DFT results

Within PBEsol ΔSCF on r²SCAN geometries, an O atom (bonded to 3 Ti at 1.88 to 2.05 Å; bonded to the added Ti; 1.8 Å into the monoclinic ZrO2(010) from the electrode's outer plane) at Ti on Zr's site (3.0 Å into the monoclinic ZrO2(010) from the electrode's outer plane) in a stack of monoclinic ZrO2(010) between TiN(001) electrodes with 5.5 more O per nm² (remark: atoms' shifts narrowly missed their lab check; one small model of the interface; the shift's zero is unsure by a few tenths of an eV) is found to have an O 1s BE shift (zero at the mean line of defect-free monoclinic ZrO2(010), 3–5.5 Å from the metal) of -0.55 eV, an initial-state contribution to the O 1s core-level shift relative to the average line 3 to 5.5 Å from the metal in defect-free monoclinic ZrO2(010) of 0.20 eV and a final-state binding-energy shift ΔE_final of O 1s w.r.t. the site average in pristine m-ZrO2(010) at a distance of 3 to 5.5 Å from the metal of -0.75 eV.
gaseous TaMe (name: methyltantalum) was studied in ωB97M-V//ωB97X-D3(BJ), where its Ta 6s contribution to the orbital from which the electron is removed in vertical ionisation equals 77 %, its Ta 5d contribution to the orbital from which the electron is removed in vertical ionisation equals 18 % and its rms radius of the hole orbital for vertical ionization equals 1.9 Å.
oxidative attack of aqueous HO2⁻ on the Ge–H bond of GeF3-H (3 additional explicit water molecules, 1 M etchant, stepwise oxidation) was studied in DLPNO-CCSD(T)/CBS//B3LYP-D4 plus ωB97M-V/SMD solvation (remark: this method missed its lab check), where its Gibbs free energy of the reactant complex relative to the separated reactants at 25 °C equals 34.0 kJ/mol, its free-energy difference at 25 °C (first intermediate, an adduct, minus separated reactants) equals 9.6 kJ/mol, its ΔG‡ of TS2 (4 H transfers) measured from the separated reactants at 25 °C equals 32.1 kJ/mol, its G(INT2, adduct) − G(separated reactants) at 25 °C equals -54.7 kJ/mol, its relative Gibbs energy of the third transition state (Ge-O bond formation, 25 °C, separated reactants = 0) equals -41.7 kJ/mol and its ΔG(separated reactants → adduct IM3) at 25 °C equals -36.3 kJ/mol.
Within RPBE//rev-vdW-DF2, the surface step TiCl4* + Al* ⟶ TiCl3* + AlCl* on Al3Ti(110) terminated by Al (remark: this method puts whole depositions too far uphill) is found to have a surface reaction energy ΔE, each adsorbate in its own cell of -0.10 eV.
Within B2GP-PLYP-D3(BJ)//ωB97X-D3(BJ), the gas-phase dissociative ionization e⁻ + MePO3H2 → CH3PO2OH⁺ (rearranged) + H + 2 e⁻ (parent molecule: methylphosphonic acid) (remark: not checked against measurements) is found to have a thermodynamic energy threshold E_thr at 0 K of 12.48 eV.
An O atom (bonded to 2 Ga and 1 Zn; 3.78 Å from the defect) at interstitial H (charge +1; as a hydroxyl; nearest metals In at 2.6 Å, In at 2.7 Å, Ga at 3.0 Å, Ga at 3.1 Å and Zn at 3.1 Å) in amorphous InGaZnO4 of low density (5.24 g/cm³) was studied in LAK on r²SCAN geometries (remark: such values missed their lab check; a learned potential made the glass), where its C_Q (e²qQ/h) of ¹⁷O equals 4.95 MHz.
an antiparallel bilayer of ZrSe2 sliding from AbC AcB to AbC BaC stacking (sites lettered from the bottom, anions in capitals) was studied in rev-vdW-DF2 (remark: the same calculation in r2SCAN+rVV10 missed its lab check; sensitive to the choice of valence shells), where its shear domain wall thickness in the FK model equals 4.35 nm.
dissociation of adsorbed SiF3I into SiF2I* and F* on Si-terminated NbSi2(10-12) was studied in RPBE//rev-vdW-DF2 (remark: not checked against measurements), where its surface reaction energy ΔE, each adsorbate in its own cell equals -0.34 eV.
Within PBE0-D3(BJ) on r²SCAN+rVV10 geometries, the reaction Si-Si + HCl → Si-Cl + H-Si of one molecule with one Si-Si bond in hydrogenated amorphous silicon carbide (SiC:H) with 42% H (modelled as Si40C44H60) (at one 2.28 Å bond picked for a low transition state, with the attacked Si bonded to 2 C and 2 Si, and the leaving Si to 3 C and 1 Si at angles of 103°, 112° and 117° to the bond) (remark: the same calculation in r2SCAN+rVV10 missed its lab check on reaction energies; the glass is a bond-switching model; other bonds change too) is found to have an E(product) − E(empty glass) − E(free molecule) of 0.90 eV.
The reaction GaCl3(g) → GaCl2* + Cl* (dissociative adsorption) at the two atoms of one dimer (bare As and bare As) on clean GaAs(001) beta2(2x4) (top dimer, 2.55 nm² surface cell) was studied in RPBE//r²SCAN+rVV10 (remark: not checked against measurements), where its adsorption energy of the reactant before it reacts (negative values mean binding) equals -0.67 eV and its product energy referenced to the separated reactants equals 0.24 eV.
Within transition-state theory on r²SCAN+rVV10, the reaction O-H* + Hf(NO3)4 → O-Hf(NO3)3* + HNO3 on OH- and NH-terminated β-Si3N4(0001) (6.0 OH/nm², 6.0 NH/nm²) (A = 1.50 nm², P = 10 Pa) (remark: this method missed its lab check on sticking probabilities; includes a surface proton's move; the slab has a lower form) is found to have a log10 of the net turnover frequency in s⁻¹ at 150 °C, neglecting competing reactions of -2.4, a log10 of the net turnover frequency in s⁻¹ at 250 °C, neglecting competing reactions of 1.6, a log10 of the net turnover frequency in s⁻¹ at 350 °C, neglecting competing reactions of 2.8 and a log10 of the net turnover frequency in s⁻¹ at 450 °C, neglecting competing reactions of 2.1.
the aqueous cleavage of the Hf-O bond of Hf(OH)3-OZr(OH)3 (a cluster model of doped or mixed HfO2) by acid hydrolysis with H3O⁺ (3 further explicit waters, etchant at 1 mol/L, hydrolysis) was studied in ωB97M-V/SMD//B3LYP-D4 (remark: this method missed its lab check; the change with temperature is unreliable; the metal has fewer neighbors than in many solids, so may react far more easily than its film; the metal may hold too few waters; ωB97M-V's barriers on metals are below measured ones; forms with a further bridge, which can be much lower, were left out), where its ΔG‡ at 80 °C (maximum rise in G from the reactants or any prior minimum) equals 61.0 kJ/mol, its log10 of the Eyring rate constant per bond (s⁻¹) at 80 °C and 1 M etchant equals 3.8, its ΔG‡ at 160 °C (maximum rise in G from the reactants or any prior minimum) equals 62.7 kJ/mol and its log10 of the Eyring rate constant per bond (s⁻¹) at 160 °C and 1 M etchant equals 5.4.
Ru(0001) with Pb in a quarter of its top layer was studied in r²SCAN+rVV10 (remark: the slab's magnetism may be an artefact; the added element's arrangement is assumed), where its work function φ equals 4.3 eV.
Within r²SCAN+rVV10, a ferroelectric Pca2_1 Hf0.5Zr0.5O2(111) film sandwiched between Ru(0001) electrodes under short-circuit conditions (6 cation planes thick, ordered alloy, hcp Ru strained to fit the film, abrupt single-domain model, polarization counted from cubic fluorite, with Al in place of all the outermost cations and 1/2 O removed for each outermost cation at its top interface, polarized away from the top interface) (remark: not checked against measurements) is found to have an electric field across the film thickness (negative when opposing the polarisation) of 0.3 MV/cm.
Sn_In point defect in suspended monolayer InSe was studied in HSE (remark: a lower bound, as the guest's own compounds aren't counted; not checked against measurements), where its In-rich formation energy for charge state q = 0, with tin supplied from α-Sn equals 1.50 eV and its Se-rich formation energy for charge state q = 0, with tin supplied from α-Sn equals 0.21 eV.
Within transition-state theory on HSE06-D3(BJ)//r²SCAN+rVV10, the reaction GaH(g) + NH2* → NH(GaH2)* (insertion in a surface bond) at a surface In atom on InN(0001) surface with spectator H adatoms away from the reaction site (H on 3 of every 4 surface atoms, including a neighbouring In, 1.30 nm² slab cell) (remark: not checked against measurements; a lower path may exist; the surface rearranged as it relaxed) is found to have a log10[k(400 °C)/s⁻¹], starting from the adsorbed state of -6.3, a log10[k(550 °C)/s⁻¹], starting from the adsorbed state of -2.7 and a log10[k(700 °C)/s⁻¹], starting from the adsorbed state of -0.1.
the reaction of adsorbed TaHCl4 with adsorbed H to form adsorbed TaCl4 and adsorbed H2 on the Al-terminated (110) facet of Al3Ta was studied in optB88-vdW//rev-vdW-DF2 (remark: the same calculation in rev-vdW-DF2 missed its lab check; a lower minimum lies just before the saddle), where its reaction barrier referenced to the separately adsorbed reactants equals 1.00 eV.
A Ga atom (bonded to 6 O at 1.90 to 2.14 Å) in amorphous Ga2O3 (defect-free, quenched sample 4) was studied in HSE06 on r²SCAN geometries (remark: such values missed their lab check; a learned potential made the glass), where its quadrupole interaction constant C_Q of the ⁷¹Ga nucleus equals -15.6 MHz.
Within rev-vdW-DF2//r²SCAN+rVV10, the reaction SiMe2(tBu)(NMe2) → C8H20NSi* + H* (by C-H scission; SiMe2(tBu)(NMe2) = (tert-butyl)(dimethylamino)dimethylsilane) on clean Cu(111) surface (in-plane cell area 0.88 nm²) (remark: not checked against measurements) is found to have a final-state energy with products adsorbed, relative to reactants at infinite separation of 0.12 eV.
Te at the C position (TeC) in β-CSi (under the most favourable growth conditions for the dopant, Δμ_Te = -0.21 eV and Δμ_C = -0.59 eV relative to the elemental phases) was studied in r²SCAN with HSE06 band edges (remark: not converged with the cell's size; not checked against measurements), where its formation energy in the +1 charge state with the Fermi level at the valence band maximum equals 5.26 eV.
Within PBEsol (partly with r²SCAN force constants) + T-matrix and Boltzmann transport, Ir on Ga's site in wurtzite GaN (P63mc) (charge +2, no free-carrier scattering, averaged over directions) (remark: the same calculation in r2SCAN missed its lab check on dopants that give free carriers; the defect's scattering is probably a little low; from a small supercell, whose images affect the defect strongly) is found to have a phonon thermal conductivity at 300 K and a defect density of 1 × 10¹⁷ cm⁻³ of 223 W/mK, a lattice component of the thermal conductivity at 300 K with 1 × 10¹⁸ defects per cm³ of 213 W/mK, a 300 K lattice thermal conductivity at a defect density of 1E19 cm-3 of 168 W/mK, a κ_L at 300 K with 1 × 10²⁰ defects/cm³ of 80.3 W/mK and a lattice thermal conductivity (LTC) with 1 × 10^21 defects/cm^3 at T = 300 K of 26.9 W/mK.
Within GGA-PBEsol, monoclinic (P21/c) HfO2 with La on 12.5% of the cation sites and Nb on 12.5% of the cation sites (stress-free, one quasi-random Hf24La4Nb4O64 cell) (remark: not checked against measurements) is found to have an energy relative to the polar orthorhombic Pca2_1 phase of -12.6 meV per formula unit.
A Ru interstitial (Ru(i)) in hexagonal NV (P-6m2) was studied in optB86b-vdW on r²SCAN geometries (remark: not checked against measurements; it pushes an atom of V off its site), where its dissolution energy of Ru, referenced to bulk Ru equals 11.91 eV.
Within r²SCAN on HSE06 geometries, Cr at the Si position (CrSi) in α-quartz O2Si (charge -1, spin 3/2, about C2 symmetry, nucleus: O with 1 Si at 1.58 Å and 1 Cr at 1.83 Å, 1.83 Å from the atom with the most spin, mean of 2 alike) is found to have a C_Q(¹⁷O) of -3.86 MHz and a net unpaired spin inside the atomic Voronoi polyhedron of 0.053 electrons.